At the DFT (PBEsol) level, a Ga atom occupying a Pb lattice site (site 1 of 6) in Pb6SSe3Te2 [Pmm2] (1-in-24 replacement) (remark: doubtful) shows a ΔE_sub of 0.55 eV. According to HSE06 hybrid DFT, a Pd atom occupying a Mo lattice site in epsilon-molybdenum(VI) oxide (1-in-8 replacement) (remark: doubtful: it includes the strain energy of another functional's geometry) has a ΔE_sub of 10.08 eV. At the HSE06 hybrid DFT level, a Ga atom occupying an Au lattice site in Mg2PdAu4Zn [P4/mmm] (1-in-16 replacement) shows a ΔE_sub of 0.10 eV. At the DFT (PBEsol) level, a Cu atom occupying a Hg lattice site (site 3 of 3) in Hg3Zn3SeTe5 [Pm] (1-in-6 replacement) shows a ΔE_sub of 0.41 eV. According to vdW-DF-cx, Ir substituting for Rh in CdRh2O4 [I41/amd] (1 in 8) has a ΔE_sub of 0.80 eV. At the BEEF-vdW level, a Se atom occupying a Sb lattice site (site 3 of 4) in Ga8As3Sb5 [Amm2] (1-in-10 replacement) (remark: doubtful) shows a ΔE_sub of -0.35 eV. According to DFT (PBEsol), Zr substituting for Sc in LaScAl4 [F-43m] (1 in 4) has a ΔE_sub of 0.05 eV. At the r2SCAN meta-GGA level, As substituting for Ge (site 1 of 2) in Y8Ge5Sn [I-4] (1 in 10) shows a ΔE_sub of -1.03 eV. According to mBEEF, a Re atom occupying a Mo lattice site in VMoSb4 [Cm] (1-in-6 replacement) (remark: doubtful: it includes the strain energy of another functional's geometry) has a ΔE_sub of 1.01 eV. According to HSE06 hybrid DFT, a Nb atom occupying a Pt lattice site in L12-ordered Fe3Pt (1-in-8 replacement) (remark: doubtful: it includes the strain energy of another functional's geometry) has a ΔE_sub of 2.65 eV. According to DFT (PBEsol), In substituting for Au in A15 Zr3Au [Pm-3n] (1 in 8) has a ΔE_sub of 0.34 eV. At the HSE06 hybrid DFT level, an Al atom occupying a Cu lattice site in stannite-type CZTSe (1-in-8 replacement) (remark: doubtful: it includes the strain energy of another functional's geometry) shows a ΔE_sub of 0.48 eV. At the r2SCAN meta-GGA level, Se substituting for Te in Zr3Te2 [I4/mmm] (1 in 10) (remark: doubtful: it includes the strain energy of another functional's geometry) shows a ΔE_sub of -0.84 eV. According to DFT (PBEsol), a Sc atom occupying a Zr lattice site (14-fold site) in Zr5Al2Sn [Fmmm] (1-in-20 replacement) has a ΔE_sub of 0.10 eV. At the MACE-MPA-0 (machine-learned potential) level, a Ni atom occupying a Si lattice site in B20 cobalt monosilicide [P213] (1-in-16 replacement) shows a ΔE_sub of 1.19 eV. At the HSE06 hybrid DFT level, Ni substituting for Ge in LaZn2GaGe [Cmme] (1 in 6) shows a ΔE_sub of 0.54 eV. At the MACE-MPA-0+D3(BJ) (machine-learned potential) level, Zn substituting for Li (site 3 of 3) in Li3TaO4 [P2/c] (1 in 12) shows a ΔE_sub of 3.28 eV. According to OFR2, Ga substituting for Zn in MgSc2Zn [P4mm] (1 in 8) (remark: doubtful: it includes the strain energy of another functional's geometry) has a ΔE_sub of -0.43 eV. At the r2SCAN meta-GGA level, a N atom occupying a S lattice site (site 2 of 2) in Ca2Y3S6 [C2/m] (1-in-18 replacement) shows a ΔE_sub of 1.63 eV. According to HSE06 hybrid DFT, Pb substituting for In in InSnSb [P3m1] (1 in 9) (remark: doubtful: it includes the strain energy of another functional's geometry) has a ΔE_sub of 0.30 eV. According to DFT-LDA, Pt substituting for Ir (site 1 of 2) in Zr2MnIr2CuAl2 [P-4m2] (1 in 8) (remark: doubtful: it includes the strain energy of another functional's geometry) has a ΔE_sub of -0.08 eV. According to PET-OMat-S (machine-learned potential), a Cu atom occupying a Ni lattice site in nickel diphosphide [Pnnm] (1-in-8 replacement) has a ΔE_sub of 1.56 eV. According to r2SCAN meta-GGA, a Zr atom occupying a Lu lattice site in LuCuIn [P31m] (1-in-9 replacement) has a ΔE_sub of 0.50 eV. According to r2SCAN meta-GGA, an Y atom occupying a vanadium lattice site in tetragonal zircon BVO [I41/amd] (1-in-6 replacement) has a ΔE_sub of 3.25 eV. At the DFT (PBEsol) level, Ni substituting for Rh in PuRh3 [Pm-3m] (1 in 24) (remark: doubtful: the cells may be in different spin or electronic states, so their differences needn't come from the stated change) shows a ΔE_sub of -8.02 eV. At the SevenNet-0 (machine-learned potential) level, a S atom occupying a N lattice site in Ti4InGeN2 [P-6m2] (1-in-8 replacement) shows a ΔE_sub of 1.26 eV. According to r2SCAN+rVV10, a Mn atom occupying a Ti lattice site in TiPd6In [P4/mmm] (1-in-4 replacement) has a ΔE_sub of 1.57 eV. At the r2SCAN meta-GGA level, a Ga atom occupying a Ge lattice site in Cr3Ge [Pm-3n] (1-in-8 replacement) shows a ΔE_sub of 0.22 eV. At the r2SCAN meta-GGA level, a Ga atom occupying a Pt lattice site in Mn2PtNi5 [Pbam] (1-in-4 replacement) shows a ΔE_sub of -0.09 eV. At the HSE06 hybrid DFT level, Sn substituting for Si (site 5 of 8) in GeSi4C2 [Cm] (1 in 24) shows a ΔE_sub of 1.92 eV. According to r2SCAN+rVV10+SOC, a vanadium atom occupying a Ta lattice site in TaNb2AlB8 [P6/mmm] (1-in-4 replacement) has a ΔE_sub of -0.19 eV. At the PET-OMat-S (machine-learned potential) level, an As atom occupying a Pb lattice site in Sc3BPb [R-3m] (1-in-7 replacement) shows a ΔE_sub of -0.41 eV.